When orthorhombic CoTeI (Pmmn) (+2.4% uniaxial strain along [100]) is calculated with rVV10, the electronic DOS in a window of about ±0.2 eV centered on the Fermi energy is 0.505 states/eV per atom, the ΔE vs. the undeformed cell is 4.876 meV/atom and the uniaxial normal stress (compression negative) is 2.379 GPa.
When trigonal RbMoTeO6 (P312) is calculated with DFT-r2SCAN, the a is 5.330 Å, the length of lattice vector c is 6.180 Å, the ρ_calc is 4.423 g/cm³ and the mean nearest-neighbor separation is 2.062 Å.
When rhombohedral AlBN2 (R3m) (at 6 GPa) is calculated with PBEsol on HSE06 bands+SOC, the mean mobility of electrons over crystal directions at room temperature is 286.2 cm²/(V s), the ab-plane electron mobility μ_e at room temperature is 249.9 cm²/(V s) and the electron mobility along the c axis at room temperature is 358.6 cm²/(V s).
When Ba2Er2O5 (C2/m) is calculated with DFT-HSE06, the directionally averaged hole effective mass (harmonic mean) is 1.254 m_e and the maximum local spin moment is 2.966 μ_B.
When CaZrGe2O7 (C2) is calculated with r2SCAN+D3(BJ)-ATM, the electron band mass is 0.50 m_e.
When cubic PtSi (platinum silicide) (Pm-3m) is calculated with GW (G0W0 from PBE), the computed band gap is 0.00 eV. As measured, PtSi (B31, Pnma) has a band gap of 0 eV (a metal, no gap).
We ran HSE06+BSE on monoclinic LuScTa2O8 (P2) (remark: doubtful) and found that its E_b^exc of the direct-exciton ground state is 0.715 eV and its BSE refractive index at 589 nm is 2.224.
When orthorhombic ScIrGa2 (Cmcm) is calculated with DFT-r2SCAN, the a is 4.198 Å, the unit cell dimension b is 9.638 Å, the length of lattice vector c is 6.609 Å, the ρ_calc is 9.357 g/cm³, the mean nearest-neighbor separation is 2.591 Å and the d_min(Ir–first shell) is 2.536 Å.
When rhombohedral Ti2Cu3Ga (R-3m) is calculated with DFT-PBEsol, the lowest zone-center optical phonon frequency (negative if imaginary) is 100.5 cm⁻¹.
When orthorhombic TiWPtAl5 (Pmm2) is calculated with DFT-r2SCAN, the room-temperature resistivity is 53.4 uOhm cm.
We ran SevenNet-0 (machine-learned potential) on tetragonal Y3Ru2Ni (P4/mmm) (+2% biaxial strain in the (110) plane) and found that its volume per atom is 20.1 A^3/atom.
When rhombohedral CrMo4 (R-3m) is calculated with DFT (LDA), the volume per atom is 14.4 A^3/atom.
We ran B1WC on monoclinic Pb6S5Te (C2/m) and found that its computed band gap is 0.86 eV.
When Ga4Te3Se (P3m1) (+0.75% shear strain between [0001] and [11-20]) is calculated with r2SCAN+D3(BJ), the lowest zone-center optical phonon frequency (negative if imaginary) is 16.67 cm⁻¹.
When monoclinic Zr6ScGa2P3 (C2/m) is calculated with r2SCAN+D3(BJ)-ATM, the computed band gap is 0.00 eV.
When rhombohedral Cd4Zn3Te7 (R3m) is calculated with PET-OMat-S (machine-learned potential), the B_0 is 37 GPa.
We ran MS-PBEl on CdZn3Se4 (P-4m2) (-1.5% biaxial strain in the (110) plane) and found that its ΔE vs. the undeformed cell is 4.171 meV/atom and its ⟨σ_∥⟩ (tension positive) is -1.289 GPa.
We ran r2SCAN+rVV10 on tetragonal Pt2AuCu (P4mm) and found that its volume per atom is 14.8 A^3/atom.
We ran DFT-PBEsol on TaVIr2O8 (Immm) (-0.5% biaxial strain in the (001) plane) and found that its electronic DOS in a window of about ±0.4 eV centered on the Fermi energy is 0.393 states/eV per atom, its DOS spin polarization near E_F is 28.04 %, its maximum local spin moment is 0.827 μ_B, its ΔE vs. the undeformed cell is 1.133 meV/atom and its ⟨σ_∥⟩ (tension positive) is -3.514 GPa.
When orthorhombic SnHf2SiO8 (Immm) is calculated with TM, the computed minimum direct band gap is 2.206 eV.
We ran DFT-r2SCAN on tetragonal In2GaAl2As5 (I-4m2) (remark: doubtful) and found that its average electronic part of the relative permittivity is 10.36 and its long-wavelength refractive index n_∞ averaged over polarisation directions is 3.218.
We ran PET-MAD-S 1.6 (machine-learned potential) on monoclinic MgAuZn (Pm) and found that its B_0 is 83 GPa.
When L12 TaRh3 (Pm-3m) (-1.2% uniaxial strain along [001]) is calculated with DFT-r2SCAN, the ρ_calc is 14.16 g/cm³, the mean nearest-neighbor separation is 2.721 Å, the d_min(Rh–first shell) is 2.721 Å, the longest Rh–X distance (X = first-shell neighbor) is 2.743 Å and the mean ε_trans is 0.379 %.
When orthorhombic Cu2SnGeO6 (Pmm2) is calculated with HSEsol (remark: not the ground state), the total magnetic moment per atom is 0.20 μB per atom.